Calculated properties

At the PET-MAD-S 1.6 (machine-learned potential) level, Nb₅N₆ in P6₃/mcm (+1% (112̄0) biaxial strain) shows an E_strain of 3.480 meV/atom and an average in-plane stress (tensile positive) of 4.973 GPa.
At the PET-OMat-S (machine-learned potential) level, AlB2-type yttrium diboride in P6/mmm (under biaxial strain of +2.4% in the (0001) plane, other dimensions fixed) shows an E_strain of 15.31 meV/atom and an average in-plane stress (tensile positive) of 8.231 GPa.
At the MACE-MPA-0 (machine-learned potential) level, Li₆S₂HI in C2 (under biaxial strain of +3% in the (001) plane, other dimensions fixed) shows an E_strain of 6.496 meV/atom and an average in-plane stress (tensile positive) of 1.770 GPa.
According to PET-OMat-S (machine-learned potential), Hf₂TiVO₈ in C2/m (-2.4% (001) biaxial strain) has an E_strain of 12.93 meV/atom and an average in-plane stress (tensile positive) of -7.509 GPa.
According to MACE-MPA-0 (machine-learned potential), LiNbSO in Pmm2 ([100] axis strained uniaxially by -1.6%) has an E_strain of 1.587 meV/atom and a stress along the uniaxial loading direction (positive for tension) of -1.997 GPa.
According to revPBE, PbSnSTe in R3m (-1.2% biaxial strain in the (11-20) plane) has an E_strain of 1.684 meV/atom and an average in-plane stress (tensile positive) of -0.718 GPa.
At the SevenNet-0 (machine-learned potential) level, TiRu₂IrO₈ in P2/m (+1.6% [100] uniaxial strain, lateral dimensions fixed) shows an E_strain of 2.068 meV/atom and a stress along the uniaxial loading direction (positive for tension) of 3.789 GPa.
At the GGA-PBEsol level, NbVO₅ in Cm (+1.2% (010) biaxial strain) shows an E_strain of 2.056 meV/atom and an average in-plane stress (tensile positive) of 2.259 GPa.